Simulation summary

Within r2SCAN, the Ba₂PdAg(210) surface [Fm-3m] is found to have a surface energy of 0.51 J/m2.

Within VASP (PBE, half hole), the +0.5% strained H-Si(O)-S-Si-CH₃ dimer is found to have a Si 2p shift of the left atom of 1.13 eV and a Si 2p shift of the right atom of 0.82 eV.

TiN on 2.1 nm HfO2 and 0.5 nm SiO2, oxygen plane with 3 N, contact plane with 4 Hf, second plane with 2 vacant was studied in VASP (PBE), where its threshold voltage equals -0.179 V, its log10 of the gate leakage equals -1.97 A/cm², its channel charge equals 16.2 10¹²/cm² and its effective work function equals 4.02 eV.

Within r²SCAN+rVV10, against HSE06's band edges, the Hᵢ defect in Na₂BeH₄ [P2₁/m] is found to have an interstitial hydrogen's donor level below the conduction-band bottom of 2.21 eV, a defect's acceptor level, above the valence-band top of 3.50 eV and a defect's deepest level, from the nearer band edge of 2.21 eV.

Within VASP (PBEsol), Ge with 40% Si, doped with 10^20.3 cm⁻³ Ga, grown at 750 °C is found to have a log10 of the holes per cm³ of 20.30, an acceptor level of 0.0192 eV, a log10 of the compensating charge per cm³ of 12.08 and a supersaturation of -0.188 eV.

Within the study of adsorption in HSE06 (starting from r²SCAN's structures), the AgSc₄InS₈(110) surface [F-43m] is found to have an adsorption energy of CO by HSE06 of -0.61 eV.

Within VASP (PBEsol with hybrid band edges), GaN grown at 710 °C with anion share 1, incorporating 5% AlN and 10^15 magnesium atoms per cm³ is found to have an acceptor level of 0.564 eV.

Within r2SCAN, H|Si2|H with 16.3×10¹² electrons per cm² is found to have a Stark shift of the gap of -6 meV, a gate voltage of 2.40 V and a capacitance-equivalent thickness of 1.66 nm.

La₂PtIn [Fm-3m] was studied in PBE, where its density equals 8.75 g/cm³, its energy above competing phases equals 208 meV/atom, its cohesive energy equals 4.73 eV/atom and its states at Fermi level equals 0.93 per eV per atom.

Within VASP (PBE), ZB-BN of thickness 10 µm with 5 × 10¹⁶ dopants per cm³ (remark: an upper limit) is found to have a log10 of the tunnelling current at breakdown of -20 A/cm².

Within r²SCAN+rVV10, Ca₂Th₃ [P-3m1] is found to have a density of 7.43 g/cm³, a cohesive energy of 4.58 eV/atom and a states at Fermi level of 1.423 per eV per atom.

Within our DFT code (LDA), ⅓ CN + ⅓ NC + ⅓ P on the C face of 3C-SiC(111) at −2.5% strain (remark: counted from the hydrogen-terminated face) is found to have an added surface stress of -4.72 N/m.

Within r²SCAN+rVV10, the LiBaIr(101) surface [P4/nmm] is found to have a work function of 2.69 eV.

KIr₂P₂ [I4/mmm] was studied in r2SCAN, where its volume equals 20.3 Å³/atom.

rhombohedral Pb₂ScTaO₆ was studied in r2SCAN, where its density equals 8.98 g/cm³, its energy above competing phases equals 12 meV/atom and its cohesive energy equals 6.06 eV/atom.

Within HSE06, with the vacuum from r²SCAN, the (100) surface of double perovskite Sr2AlTaO6 [Fm-3m] (against: InP) is found to have an ionisation energy by HSE06 of 5.91 eV and an electron affinity by HSE06 of 0.67 eV.